First-principles data

formula  system  theory  remark  result
amorphous SiO2 with 4.1 OH per nm²  reaction Ru(tmm)(CO)3 → Ru(tmm)(CO)2* + CO (Ru(tmm)(CO)3 = tricarbonyl(trimethylenemethane)ruthenium) at a full inhibitor layer of 2,2,6,6-tetramethyl-3,5-heptanedione (enol) (bound by Hthd + OH* → C11H19O2* + H2O; 1.4 per nm²), less one molecule per cell,, 1.45 nm² cell  rev-vdW-DF2//r2SCAN+rVV10  not checked against measurements; from a constrained structure, not a true saddle; one patch of a glass that a learned potential made; the constraint may raise the top; the slab has a lower form  saddle-point energy relative to the isolated reactants 1.62 eV; activation barrier from the adsorbed state 2.31 eV; transition-state destabilization by the inhibitor (positive if raised), inhibited minus uninhibited surface at their respective best sites 0.53 eV
phosphosilicate glass with one P to eight Si (modelled as Si32P4O74)  reaction P=O + HF → P(F)-OH of one molecule with one P=O bond, at one 1.46 Å bond picked for a low transition state, with the attacked P bonded to 4 O, and the double bond's O to 1 P  r2SCAN+rVV10  barely checked against measurements; the glass is a bond-switching model; other bonds change too; probably about 0.2 eV too low, to judge by coupled cluster on molecules; the highest of 2 saddles  energy of the activated complex relative to the free gas and the bare glass 0.00 eV; ΔE‡ relative to the molecule's lowest minimum beside the bond 0.65 eV
bare (100) face of TiN  reaction [C4H9S]* + MoOCl4 → Cl* + [C4H9S]MoOCl3 at a full inhibitor layer of butanethiol (bound by BuSH → C4H9S* + ½ H2; 5.6 per nm²), 1.78 nm² cell  optB88-vdW//r2SCAN+rVV10  not checked against measurements; from a constrained structure, not a true saddle; the products lie above the transition state; the reference layer relaxed to a lower form; the top may be a constrained point on the way into the layer  saddle-point energy relative to the isolated reactants 0.88 eV
amorphous HfO2 with 6.7 OH per nm²  reaction O-H* + Hf(MeCp)2Me2 → O-Hf(MeCp)2Me* + CH4 (Hf(MeCp)2Me2 = dimethylbis(methylcyclopentadienyl)hafnium) at a full inhibitor layer of acetic acid (bound by AcOH + OH* → C2H3O2* + H2O; 6.7 per nm²), less one molecule per cell,, 1.19 nm² cell  rev-vdW-DF2//r2SCAN+rVV10  not checked against measurements; a surface atom is drawn up, over an unknown barrier; an unconfirmed saddle; one patch of a glass that a learned potential made  saddle-point energy relative to the isolated reactants 0.73 eV; activation barrier from the adsorbed state 1.43 eV; transition-state destabilization by the inhibitor (positive if raised), inhibited minus uninhibited surface at their respective best sites 1.02 eV
bare Ru(0001)  reaction [C2H3O2]* + Ru(chd)(CO)3 → [C2H3O2]Ru(chd)(CO)2* + CO (Ru(chd)(CO)3 = tricarbonyl(1,3-cyclohexadiene)ruthenium) at a full inhibitor layer of acetic acid (bound by AcOH → C2H3O2* + ½ H2; 7.6 per nm²), less one molecule per cell,, 1.57 nm² cell  optB88-vdW//r2SCAN+rVV10  not checked against measurements; from a constrained structure, not a true saddle  saddle-point energy relative to the isolated reactants 1.70 eV; activation barrier from the adsorbed state 2.32 eV
fluorine-doped silicate glass (SiOF) with 7 at% F (Si36F8O68 supercell)  reaction Si-F + HBr → Si-Br + HF of one molecule with one Si-F bond, at one 1.58 Å bond picked as typical, with the attacked Si bonded to F at 1.58, O at 1.60, O at 1.60 and O at 1.63 Å, and the leaving F to 1 Si  r2SCAN on r2SCAN+rVV10 geometries  barely checked against measurements; the glass is a bond-switching model; probably about 0.2 eV too low, to judge by coupled cluster on molecules  energy of the activated complex relative to the free gas and the bare glass 1.94 eV; ΔE‡ relative to the molecule's lowest minimum beside the bond 1.77 eV
bare W(110)  reaction Ru(EtCp)2 → Ru(EtCp)* + EtCp* (Ru(EtCp)2 = bis(ethylcyclopentadienyl)ruthenium) at a full inhibitor layer of ethanol (bound by EtOH → C2H5O* + ½ H2; 6.7 per nm²), 1.48 nm² cell  optB88-vdW//r2SCAN+rVV10  not checked against measurements; from a constrained structure, not a true saddle; the inhibitors move aside, over an unknown barrier  saddle-point energy relative to the isolated reactants 7.04 eV; activation barrier from the adsorbed state 7.87 eV; transition-state destabilization by the inhibitor (positive if raised), inhibited minus uninhibited surface at their respective best sites 9.80 eV
a-Al2O3 (7.2 OH/nm²)  reaction [C2H2N3]H* + MoCl5 → [C2H2N3]MoCl4* + HCl at a full inhibitor layer of 1,2,4-triazole (bound by triazole + OH* → C2H2N3* + H2O; 2.7 per nm²), 1.11 nm² cell  HSE06-D3(BJ)//r2SCAN+rVV10  not checked against measurements; one patch of a glass that a learned potential made; the slab has a lower form  saddle-point energy relative to the isolated reactants 1.23 eV; activation barrier from the adsorbed state 2.99 eV; overall energy change of reaction from isolated reactants to isolated products 0.85 eV